Relaxed structures from a DFT study of Mo on Al's site near the interface of amorphous Al2O3 on monolayer MoS2

They can include metastable forms and reference structures, such as a clean host or a free molecule. Learned potentials proposed many of the starting structures, and made any amorphous part.

A periodic cell (Al119H16Mo33O188S64, charge +2, net moment 1 μB), relaxed in HSE06+D3(BJ):
420
Lattice="12.6898 10.9897 0 -12.6898 10.9897 0 0 0 19.6064" pbc="T T T"
S 3.57 7.255 1.544
S 5.16 10.01 1.538
S 3.567 12.772 1.546
S 6.74 12.77 1.547
S 0.361 1.784 1.643
S -4.369 4.525 1.559
S -1.194 4.525 1.563
S 1.966 4.52 1.576
S 5.147 4.514 1.561
S -5.957 7.271 1.574
S -2.795 7.28 1.567
S 0.385 7.274 1.551
S 6.734 7.263 1.554
S -10.697 10.014 1.594
S -7.534 10.014 1.576
S -4.374 10.015 1.577
S -1.23 10.019 1.587
S 1.984 10.013 1.572
S 8.324 10.015 1.556
S 11.471 10.021 1.585
S -9.121 12.764 1.573
S -5.958 12.763 1.569
S -2.788 12.763 1.578
S 0.357 12.779 1.624
S 9.91 12.765 1.572
S -4.373 15.508 1.56
S -1.194 15.515 1.561
S 1.967 15.516 1.574
S 5.15 15.516 1.557
S -2.789 18.268 1.56
S 0.395 18.267 1.556
S 3.573 18.256 1.567
Mo -2.783 3.617 3.103
Mo 0.38 3.628 3.133
Mo 3.563 3.607 3.107
Mo -4.371 6.35 3.103
Mo 5.148 6.347 3.094
Mo -1.199 6.36 3.091
Mo 1.978 6.363 3.091
Mo -9.113 9.088 3.113
Mo -5.952 9.101 3.118
Mo -2.793 9.103 3.123
Mo 0.373 9.098 3.096
Mo 3.582 9.086 3.077
Mo 6.737 9.099 3.09
Mo 9.898 9.106 3.111
Mo -7.541 11.849 3.111
Mo -4.378 11.848 3.111
Mo -1.211 11.843 3.128
Mo 5.152 11.845 3.075
Mo 8.313 11.846 3.092
Mo 11.478 11.841 3.131
Mo -10.706 11.857 3.116
Mo 1.985 11.86 3.091
Mo -5.958 14.595 3.105
Mo -2.783 14.608 3.104
Mo 0.383 14.617 3.127
Mo 3.566 14.596 3.095
Mo 6.733 14.595 3.095
Mo -4.374 17.341 3.092
Mo -1.194 17.35 3.088
Mo 1.979 17.35 3.1
Mo 5.149 17.335 3.109
Mo 0.376 20.089 3.105
S -4.374 4.517 4.641
S 1.982 4.546 4.647
S 5.147 4.524 4.644
S -1.211 4.555 4.638
S -5.954 7.262 4.649
S -2.782 7.262 4.641
S 0.389 7.269 4.631
S 3.567 7.27 4.629
S 6.731 7.27 4.632
S -10.718 10.003 4.618
S 1.987 10.007 4.585
S 5.151 10.017 4.619
S 8.308 10.019 4.642
S -9.12 12.768 4.643
S -5.959 12.768 4.65
S -2.796 12.779 4.643
S 0.396 12.769 4.649
S 3.582 12.756 4.612
S 6.726 12.759 4.628
S 9.887 12.774 4.635
S -4.371 15.516 4.64
S -1.205 15.544 4.633
S 1.987 15.522 4.645
S 5.149 15.499 4.64
S 3.565 18.248 4.649
S -2.782 18.258 4.626
S 0.389 18.258 4.635
S 0.389 1.783 4.662
S -7.538 10.018 4.654
S -4.374 10.021 4.661
S -1.197 10.009 4.656
S 11.486 10.008 4.657
H 2.402 10.486 6.573
H -10.602 10.767 6.634
H -3.968 17.79 6.718
H -4.423 6.943 6.825
H 8.937 12.55 7.02
H -3.384 12.896 7.075
O -1.189 3.412 7.29
H 3.383 13.217 7.333
O 2.399 13.476 7.342
H -9.336 13.396 7.407
O -1.234 14.502 7.351
O 2.406 2.759 7.469
O 2.423 10.672 7.526
O -10.345 10.994 7.537
O -2.082 8.95 7.702
O -0.873 17.588 7.699
O -3.874 17.781 7.678
O -1.978 20.183 7.729
O -1.173 6.323 7.834
O -4.231 6.858 7.766
O -0.247 11.502 7.819
O 9.445 12.515 7.83
O -7.837 13.031 7.807
O 4.873 13.004 7.789
O -0.243 0.686 7.883
O 0.722 8.661 7.944
O -3.037 12.582 7.912
O 0.871 19.901 7.887
O 5.511 10.032 8.001
O 6.69 15.516 8.043
Al -1.501 1.939 8.056
O 3.28 7.72 8.13
Al 1.454 12.159 8.141
O -5.826 15.457 8.106
O 3.889 15.693 8.139
Al -0.588 15.883 8.114
O 1.177 16.275 8.101
O 1.113 5.38 8.165
Al -0.705 9.791 8.236
Al -1.206 13.027 8.24
Al -2.261 18.576 8.222
Al 1.408 1.433 8.282
Al -0.593 4.632 8.307
Al -2.541 7.403 8.268
Al 0.896 18.121 8.312
O 2.795 18.548 8.346
Al -0.533 20.904 8.288
O 4.094 4.917 8.361
Al 0.381 6.988 8.403
O -8.095 9.869 8.405
Al 5.315 14.566 8.434
Al 2.365 4.205 8.537
Al 2.358 9.154 8.474
Al -10.091 9.396 8.474
Al -7.222 14.535 8.488
Al 2.244 14.913 8.461
O -7.082 7.083 8.585
O 6.051 7.148 8.596
Al 5.524 11.625 8.623
Al -5.234 16.975 8.592
Al -5.593 6.034 8.677
Al -7.424 11.561 8.686
Al 3.968 17.328 8.774
Al 5.971 8.845 9.113
O -5.737 11.921 9.124
O 0.557 13.616 9.052
O 0.622 2.911 9.264
Mo 4.251 6.642 9.327
O 7.03 12.228 9.287
Al -7.158 8.679 9.351
Al -4.036 12.347 9.378
Al 8.794 12.519 9.525
O 2.316 11.928 9.654
O -1.895 1.979 9.814
O -10.317 12.192 9.75
O -1.049 15.838 9.849
O -2.387 18.315 9.938
O -1.131 4.691 9.999
O -2.68 7.137 9.979
O -0.665 9.862 10.018
O -1.718 12.904 9.995
O 0.36 18.31 10.01
O 0.101 7.229 10.125
O 2.638 14.553 10.148
O -0.5 20.993 10.087
O 2.801 3.913 10.236
O -5.791 9.279 10.234
O 2.253 9.421 10.249
O -10.463 9.705 10.233
O -3.256 10.973 10.176
O 9.481 11.043 10.245
O -7.281 14.083 10.247
O 5.319 14.341 10.231
O 7.12 9.31 10.326
O -4.685 17.117 10.257
O -5.189 6.16 10.396
O 4.747 8.497 10.44
O 4.948 11.319 10.428
O -7.765 11.437 10.49
O 3.715 17.035 10.524
O 3.018 6.713 10.56
Al 1.522 13.214 10.601
O -4.603 13.47 10.643
Al 1.764 2.566 10.694
O 8.191 13.68 10.742
Al -0.821 3.087 10.802
Al -1.454 11.25 10.84
Al 11.221 11.286 10.843
Al -1.011 14.34 10.751
Al -1.032 17.421 10.776
O 5.328 5.611 10.877
Al -1.305 6.271 10.86
O -8.025 8.5 10.869
Al 3.209 11.087 10.861
Al -9.511 11.157 10.942
Al -6.336 12.681 10.947
Al 6.417 12.995 10.899
Al 0.691 19.829 10.924
Al 0.383 8.78 11.011
Al -4.448 10.054 11.036
Al 4.307 4.177 11.079
Al 3.984 15.314 11.097
Al 8.398 10.129 11.206
Al -3.591 18.191 11.32
O -0.092 1.332 11.421
Al -3.866 7.09 11.39
O 0.218 11.805 11.385
Al 5.81 9.961 11.526
Al 3.214 8.274 11.585
Al -5.765 16.685 11.553
Al 3.482 18.447 11.614
Al -7.073 9.875 11.739
O 0.455 14.152 11.792
O 0.693 3.433 11.869
Al -5.923 5.561 11.871
O -3.61 8.79 11.897
O 9.312 8.853 11.952
O -5.61 11.13 11.964
O 7.167 11.229 11.963
O -2.23 14.612 12.009
O -2.646 6.036 12.132
Al -3.935 14.151 12.088
O 1.858 18.898 12.122
O -2.019 3.404 12.213
O 2.675 12.479 12.15
O -10.037 12.718 12.152
Al 8.914 14.167 12.223
O -0.038 16.653 12.214
O -2.335 17.293 12.154
O 1.556 8.239 12.32
O -0.856 8.275 12.333
O 3.777 10.018 12.256
O -0.511 19.411 12.324
O -0.299 5.686 12.39
O -8.782 10.335 12.388
O 5.26 15.865 12.358
O -2.045 10.776 12.517
O 10.73 10.853 12.559
O 5.917 13.236 12.633
O 2.873 15.237 12.597
O -5.261 15.288 12.564
O 3.73 4.333 12.742
O 7.757 6.792 12.658
O -6.743 13.182 12.731
O -5.047 6.771 12.825
O 7.683 15.292 12.771
Al 0.825 1.672 12.939
Al 0.733 12.465 12.919
O 6.243 9.105 13.018
O 4.045 7.349 13.07
Al -2.245 9.074 13.064
O -3.834 12.771 13.149
Al 1.022 15.359 13.053
Al -1.762 15.951 13.109
Al 0.576 18.111 13.108
Al -1.964 20.124 13.134
Al -1.789 4.908 13.197
Al 0.39 7.169 13.164
O -6.509 9.009 13.201
Al 0.87 4.467 13.258
O 8.854 12.796 13.29
O 4.074 18.041 13.258
Al 7.125 12.221 13.63
Al 3.199 13.645 13.611
Al 3.454 5.833 13.74
Al 3.104 10.814 13.699
O -11.325 11.039 13.675
Al -2.378 12 13.711
Al -5.503 12.141 13.662
Al 10.387 12.087 13.737
Al -9.311 13.656 13.699
O 1.708 5.928 13.76
Al -9.599 10.699 13.829
O 1.374 10.982 13.789
Al 6.036 14.744 13.768
Al 3.487 16.483 13.949
Al 4.973 8.517 14.013
Al -6.5 14.575 13.961
Al -4.648 16.742 14.049
O -0.622 1.623 14.144
O 1.62 2.993 14.129
O -0.721 12.522 14.052
O 1.452 13.777 14.089
O 1.63 16.771 14.1
Al -4.632 5.668 14.152
Al -7.774 8.304 14.165
O -3.175 15.711 14.208
O -0.525 15.313 14.266
O -3.09 4.732 14.399
O -0.506 4.366 14.482
O -3.263 8.567 14.52
O 9.507 8.6 14.51
O 3.783 12.2 14.547
O 4.276 14.814 14.537
O -9.013 12.107 14.644
O -0.458 18.13 14.614
O -0.53 7.065 14.744
Al -5.21 9.077 14.786
Al 7.596 9.131 14.753
O 3.696 9.541 14.809
O -5.698 10.83 14.823
O 7.02 10.859 14.777
O -8.094 14.406 14.792
O -6.154 16.175 14.754
O 6.513 16.178 14.845
O -0.969 20.723 14.841
O -9.08 9.365 14.874
O -1.022 9.712 14.934
O -5.515 13.489 14.914
O 6.851 13.546 14.856
Al -12.406 10.939 15.059
Al 0.257 10.871 15.107
O -2.955 11.399 15.211
O 9.854 11.424 15.24
O 6.082 8.247 15.345
Al -0.15 13.775 15.352
Al -0.172 2.802 15.537
O 3.707 5.806 15.504
O -6.663 8.203 15.51
Al 0.058 16.604 15.606
O 3.757 16.93 15.687
O -4.277 17.523 15.67
O -4.311 6.5 15.779
Al -2.649 18.149 15.787
Al -0.127 5.601 15.91
Al -2.716 7.145 15.904
Al -0.108 19.312 15.95
Al -0.168 8.325 15.996
Al -2.644 9.796 16.05
Al 10.087 9.802 16.045
Al -2.844 15.318 15.952
Al -2.893 4.316 16.131
O 1.163 9.517 16.099
O 1.166 20.575 16.084
O 0.482 12.23 16.235
O -1.932 13.797 16.169
O 0.542 1.26 16.268
O -1.932 2.815 16.324
Al 4.089 12.337 16.305
Al -8.57 12.365 16.337
O -1.734 16.664 16.252
Al 4.31 4.279 16.367
Al 2.896 9.495 16.371
O 8.299 9.6 16.431
Al 4.24 15.34 16.411
O -1.824 5.673 16.528
Al -9.806 9.482 16.475
O -4.419 9.567 16.464
O 0.615 15.061 16.453
O 0.595 4.082 16.645
Al -5.716 5.429 16.626
Al 7.08 10.967 16.623
Al 6.944 13.684 16.62
Al -5.64 16.425 16.571
O 0.992 17.913 16.623
O 0.992 6.875 16.651
Al -5.593 10.958 16.676
Al 9.829 12.348 16.733
Al -2.855 12.373 16.68
Al -5.654 13.685 16.68
O 3.264 13.833 16.718
O -1.743 19.317 16.74
Al 2.734 6.549 16.841
O -1.796 8.325 16.807
O -9.406 13.824 16.838
O -4.361 15.111 16.805
O -4.454 4.076 16.856
O 5.719 12.223 16.853
O -6.924 12.252 16.857
Al 5.584 8.049 17.03
Al 2.701 17.574 16.964
O 3.67 8.076 17.101
O 3.003 11.117 17.117
O -6.797 15.031 17.06
O 5.796 15.002 17.063
Al -7.135 8.038 17.196
O -9.639 11.114 17.184
O -4.512 12.373 17.24
O 8.136 12.383 17.154
O -9.058 8.109 17.308
O -2.083 10.985 17.449
O 10.592 10.957 17.509
Al 1.932 14.677 17.52
Al 1.999 3.718 17.626
O 6.277 6.626 17.568
O 5.955 9.721 17.604
Al 1.385 11.733 17.645
O -6.446 6.591 17.702
O -6.727 9.737 17.703
Al -11.25 11.752 17.688
O 3.009 5.121 17.796
O 2.907 16.069 17.842
H -1.319 10.833 18.033
H 11.382 10.823 18.066
H 5.458 10.131 18.316
H -7.237 10.173 18.39
O 1.545 2.316 18.624
O -12.308 10.75 18.596
O 0.356 10.729 18.578
O 1.509 13.296 18.552
H 0.643 10.129 19.265
H 0.653 21.135 19.284
H 0.952 2.304 19.396
H 0.962 13.298 19.357

A periodic cell (Al119H16Mo33O188S64, charge +1, net moment 2 μB), relaxed in HSE06+D3(BJ):
420
Lattice="12.6898 10.9897 0 -12.6898 10.9897 0 0 0 19.6064" pbc="T T T"
S -4.202 4.389 1.613
S -1.029 4.392 1.62
S 2.129 4.392 1.64
S -5.792 7.135 1.61
S -2.629 7.142 1.607
S 0.553 7.137 1.601
S 3.726 7.122 1.593
S 6.891 7.137 1.594
S -10.544 9.891 1.613
S -7.376 9.889 1.604
S -4.211 9.884 1.603
S -1.058 9.878 1.615
S 2.138 9.88 1.602
S 5.318 9.885 1.582
S 8.478 9.895 1.6
S -8.969 12.641 1.612
S -5.8 12.634 1.604
S -2.626 12.631 1.598
S 0.531 12.642 1.644
S 3.73 12.637 1.591
S 6.902 12.639 1.603
S 10.067 12.642 1.622
S -7.388 15.374 1.604
S -4.215 15.381 1.59
S -1.032 15.386 1.576
S 2.137 15.384 1.6
S 5.316 15.38 1.601
S -2.634 18.144 1.586
S 0.557 18.139 1.576
S 3.737 18.124 1.593
S -1.065 20.885 1.619
S 0.527 1.666 1.684
Mo -4.208 6.219 3.147
Mo -1.035 6.232 3.14
Mo 2.14 6.231 3.148
Mo 5.31 6.216 3.137
Mo -8.956 8.959 3.136
Mo -5.792 8.973 3.144
Mo 0.539 8.967 3.139
Mo 3.738 8.96 3.117
Mo 6.895 8.974 3.133
Mo 10.056 8.975 3.145
Mo -7.384 11.72 3.146
Mo -4.213 11.717 3.138
Mo -1.045 11.711 3.145
Mo 2.144 11.724 3.129
Mo 5.31 11.714 3.13
Mo 8.476 11.718 3.148
Mo -5.795 14.467 3.141
Mo -2.617 14.478 3.123
Mo 0.546 14.486 3.143
Mo 3.725 14.466 3.135
Mo 6.895 14.465 3.148
Mo -4.209 17.211 3.125
Mo -1.033 17.222 3.106
Mo 2.139 17.22 3.124
Mo 5.308 17.206 3.144
Mo 0.536 19.958 3.129
Mo -2.619 3.485 3.162
Mo 0.547 3.499 3.192
Mo 3.723 3.476 3.159
Mo -2.631 8.973 3.152
Mo -10.549 11.725 3.154
Mo 11.639 11.714 3.168
S -10.559 9.864 4.646
S 2.149 9.874 4.639
S -1.039 15.417 4.646
S 0.546 1.643 4.705
S -4.212 4.391 4.697
S -1.043 4.43 4.689
S 2.15 4.416 4.705
S -5.796 7.139 4.68
S -2.623 7.142 4.681
S 0.549 7.144 4.682
S 3.736 7.144 4.676
S 6.897 7.139 4.667
S -7.381 9.884 4.681
S -4.213 9.892 4.688
S -1.038 9.885 4.685
S 5.303 9.881 4.66
S 8.472 9.884 4.687
S -8.964 12.629 4.686
S -5.794 12.637 4.682
S -2.62 12.649 4.66
S 0.551 12.642 4.671
S 3.729 12.628 4.662
S 6.885 12.63 4.683
S 10.06 12.638 4.691
S -7.374 15.382 4.685
S -4.2 15.383 4.67
S 2.138 15.397 4.671
S 5.303 15.374 4.681
S -2.614 18.126 4.655
S 0.547 18.127 4.659
S 3.72 18.122 4.676
S -1.041 20.862 4.687
H -10.818 10.717 6.65
H 2.335 10.819 6.66
H -4.137 17.714 6.668
H -4.516 7.144 6.824
H -3.905 12.665 6.95
H 8.801 11.762 7.242
O -1.498 3.387 7.307
O -1.3 14.51 7.314
O 2.166 2.66 7.424
H -9.57 13.314 7.383
H 3.249 13.288 7.367
O 2.286 13.554 7.44
O 6.219 10.428 7.538
O -10.534 10.964 7.537
O 2.215 10.819 7.616
O -4.003 17.695 7.622
O -1.262 6.431 7.713
O -2.247 9.133 7.748
O 10.514 9.116 7.714
O -0.981 17.519 7.72
O -0.447 0.621 7.838
O -4.298 7.035 7.757
O 0.516 8.786 7.792
O -0.448 11.662 7.84
O 9.242 12.369 7.838
O -3.407 12.6 7.765
O -8.033 13.056 7.791
O 4.873 13.209 7.752
O 6.646 15.721 7.918
O 0.685 19.9 7.924
Al -1.701 1.871 8.02
O 3.864 4.829 8.05
O 0.844 5.198 7.992
O 2.338 7.257 7.956
Al -1.648 13.014 8.027
O -6.044 15.504 7.995
O 3.802 15.873 8.074
O 1.1 16.336 8.127
Al -0.871 4.707 8.174
Al 0.458 6.985 8.189
O 5.95 7.264 8.21
Al -2.579 7.53 8.233
Al -0.801 9.89 8.241
Al -0.637 15.813 8.206
Al -2.403 18.473 8.163
Al 1.203 1.374 8.312
Al 2.253 9.087 8.278
Al 1.218 12.331 8.287
Al 5.253 14.809 8.32
Al 0.745 18.134 8.332
O 2.663 18.63 8.335
Al -0.749 20.861 8.281
Al 2.212 4.188 8.364
O -8.209 9.964 8.439
Al 5.62 11.789 8.416
Al -7.473 14.618 8.386
O 4.074 8.823 8.508
Al 5.848 9.09 8.535
Al -10.265 9.431 8.508
Al 2.202 15.033 8.496
Al -5.448 17.005 8.493
Mo 4.05 6.805 8.615
O -7.161 7.217 8.617
Al -5.641 6.196 8.658
Al -7.573 11.65 8.71
Al 3.882 17.48 8.78
O -5.908 12.134 9.15
O 0.554 13.863 9.23
O 0.392 2.717 9.313
Al -7.245 8.807 9.386
Al -4.164 12.467 9.405
O 6.884 12.418 9.475
Al 8.709 12.562 9.579
O -10.411 12.179 9.729
O -2.087 1.901 9.788
O 4.709 10.982 9.779
O 2.054 12.05 9.818
O -2.034 12.991 9.769
O -1.246 4.66 9.908
O -2.673 7.155 9.928
O 0.081 7.218 9.95
O -1.126 15.757 9.916
O -2.585 18.153 9.863
O -0.681 9.987 10.037
O 0.197 18.309 10.04
O 2.591 3.988 10.093
O 6.677 9.282 10.119
O 2.034 9.386 10.055
O 2.773 14.732 10.148
O -0.743 20.943 10.078
O -3.412 11.049 10.166
O -7.496 14.43 10.188
O 5.358 14.776 10.151
O -5.105 17.158 10.235
O -5.879 9.415 10.258
O -10.617 9.722 10.277
O 9.186 11.043 10.345
O -5.204 6.282 10.372
Al 3.056 10.813 10.377
O 3.82 6.378 10.5
O -7.884 11.593 10.517
O 3.617 17.255 10.543
Al 1.682 2.598 10.629
O -4.718 13.632 10.635
Al -0.927 3.014 10.704
Al -1.277 6.248 10.729
Al 1.675 13.514 10.727
O 8.251 13.906 10.681
Al -0.914 14.111 10.703
Al -1.648 11.32 10.775
Al -6.515 12.962 10.849
Al 6.481 13.575 10.786
Al -1.179 17.341 10.757
O -8.125 8.67 10.896
Al 0.447 8.734 10.851
Al 10.985 11.232 10.87
Al 0.506 19.846 10.937
Al -9.614 11.203 10.972
Al 3.989 4.531 11.086
Al 8.017 9.996 11.06
Al -4.523 10.12 11.113
Al 3.964 15.596 11.153
Al -3.792 18.089 11.212
Al 5.426 10.135 11.271
Al -3.802 7.153 11.364
O -0.281 12.334 11.376
O -0.331 1.21 11.457
Al 3.34 18.662 11.644
O 9.071 8.783 11.731
Al -7.119 10.035 11.742
Al -5.897 16.646 11.713
O 0.536 3.31 11.832
Al 3.412 7.553 11.836
O -3.557 8.851 11.844
O 0.519 14.423 11.845
Al -5.925 5.692 11.854
O 3.774 10.69 11.965
O -5.679 11.237 11.991
Al -3.885 14.177 12.049
O -2.069 3.423 12.133
O -2.545 6.134 12.107
O 1.7 7.894 12.105
O 4.907 8.575 12.057
O 6.84 10.821 12.127
O -10.151 12.721 12.121
O -2.159 14.523 12.062
O -2.532 17.223 12.088
O 5.286 5.038 12.245
O 1.686 19.002 12.177
O -0.196 5.703 12.253
O -0.695 8.437 12.302
O 2.462 12.876 12.282
Al 8.895 14.199 12.271
O -0.197 16.789 12.321
O -0.704 19.442 12.35
O -8.834 10.429 12.441
O 5.251 16.018 12.377
O -2.151 10.873 12.484
O 6.004 13.285 12.463
O 2.84 4.43 12.624
O 10.551 10.759 12.588
O -6.853 13.348 12.607
O -4.996 15.404 12.647
O 7.619 6.903 12.655
O 7.63 15.346 12.705
O 2.807 15.527 12.656
O -4.983 6.834 12.802
Al 0.632 1.64 12.891
Al 10.413 9.048 12.897
Al 0.617 12.741 12.881
Al 0.941 4.461 13.108
Al -1.759 4.899 13.102
Al 0.368 7.175 13.113
Al -2.167 9.178 13.061
Al 0.948 15.561 13.148
Al -1.79 15.96 13.09
O -6.511 9.102 13.165
O 8.776 12.706 13.176
O -3.93 12.867 13.19
Al 0.406 18.245 13.2
O 3.975 18.235 13.284
Al 3.012 11.139 13.436
O 3.826 7.027 13.501
Al 3.146 2.732 13.606
O 1.253 11.14 13.587
Al 7.054 12.1 13.553
Al -5.65 12.308 13.599
O -11.346 11.086 13.727
Al -2.436 12.11 13.675
Al 3.065 13.874 13.687
Al 6.033 14.794 13.727
Al -6.64 14.876 13.657
Al 10.292 11.998 13.775
Al 4.776 8.47 13.851
Al -9.607 10.867 13.893
Al 3.408 16.684 13.993
Al -4.623 16.831 14.012
O 1.434 2.913 14.141
Al 3.244 5.526 14.109
Al -4.598 5.705 14.109
O -0.781 12.644 14.079
O -0.725 1.571 14.162
O 1.445 5.886 14.165
Al -7.792 8.47 14.155
O 1.36 14.003 14.22
O 1.519 16.974 14.201
O -0.555 4.362 14.336
O -3.118 4.67 14.271
O -3.1 15.945 14.325
O 9.577 8.665 14.44
O -0.587 15.44 14.36
O 4.297 3.907 14.477
O -3.32 8.705 14.459
O 3.607 9.695 14.493
O 3.706 12.374 14.491
O 4.269 14.956 14.518
O -0.706 7.178 14.627
Al -5.231 9.219 14.72
O 7.087 10.692 14.727
O -9.026 12.334 14.677
O -6.147 16.314 14.744
O -1.088 9.801 14.785
O -5.778 10.98 14.781
O 6.776 13.495 14.758
O -5.847 13.689 14.793
O 6.557 16.205 14.815
O -0.614 18.253 14.756
Al 0.171 11.009 14.95
O -9.006 9.579 14.951
O 6.015 8.324 15.082
Al 7.814 8.858 15.068
Al -12.386 11.037 15.143
O -2.961 11.494 15.191
O -0.95 20.877 15.201
O 9.769 11.474 15.322
Al -0.137 2.875 15.436
Al -0.166 13.886 15.404
O -6.652 8.285 15.465
O -4.316 17.888 15.552
Al -0.006 5.676 15.655
O -4.202 6.511 15.702
Al -2.589 7.17 15.745
Al 0.015 16.705 15.72
O 3.729 17.037 15.719
Al -2.499 18.223 15.688
O 3.5 5.778 15.874
Al -0.214 8.43 15.901
O 1.099 9.651 15.897
Al -2.844 4.378 16.033
Al -2.72 9.857 15.978
Al -2.791 15.407 16.015
Al 2.829 9.607 16.084
Al -0.122 19.458 16.112
Al 10.167 9.921 16.217
O 0.443 12.287 16.191
Al 4.065 12.427 16.226
O -1.937 13.875 16.237
O 1.247 20.645 16.18
O 0.567 1.373 16.295
O -1.912 2.88 16.3
Al 4.392 4.33 16.253
O -1.735 5.704 16.372
O -4.485 9.704 16.412
Al -8.632 12.485 16.42
Al 4.253 15.434 16.398
O -1.744 16.745 16.415
O 0.647 4.176 16.495
Al 7.089 10.997 16.535
Al 6.928 13.718 16.532
Al -5.68 13.819 16.549
Al -5.668 16.565 16.494
Al -5.653 5.47 16.576
O 0.872 7.072 16.567
Al -9.743 9.598 16.551
O 8.363 9.623 16.579
Al -5.65 11.088 16.615
O 0.587 15.155 16.551
O -1.831 8.421 16.713
Al -2.86 12.433 16.665
O 3.275 13.931 16.699
O -4.384 15.28 16.714
O 0.968 18.012 16.712
O -4.423 4.092 16.751
Al 5.426 8.139 16.81
O 5.696 12.257 16.758
Al 9.803 12.474 16.758
O 3.329 3.064 16.874
O 3.565 8.218 16.921
O -6.967 12.388 16.853
O -1.794 19.36 16.858
O 2.987 11.168 16.963
O -6.792 15.147 17.022
O 5.82 15.059 17.013
Al 2.686 17.667 17.021
Al 2.529 6.684 17.068
O 8.089 12.437 17.122
O -4.547 12.524 17.117
Al -7.091 8.104 17.155
O -9.021 8.184 17.337
O -9.651 11.256 17.259
O 6.198 6.784 17.408
O 5.876 9.773 17.406
O -2.141 11.027 17.44
Al 1.947 14.737 17.547
O -6.377 6.657 17.634
O 10.549 11.126 17.641
Al 1.375 11.741 17.554
Al 1.936 3.931 17.651
O -6.765 9.831 17.652
Al -11.286 11.877 17.735
O 2.914 16.144 17.871
H 5.27 10.258 17.969
H -1.375 10.85 18.008
H 11.366 11.03 18.164
O 2.485 5.436 18.258
H -7.212 10.216 18.409
O 0.408 10.704 18.517
O 1.548 13.286 18.51
O 1.531 2.465 18.61
O -12.321 10.878 18.666
H 0.723 10.13 19.212
H 1.052 13.25 19.345
H 0.64 21.216 19.309
H 1.036 2.46 19.443
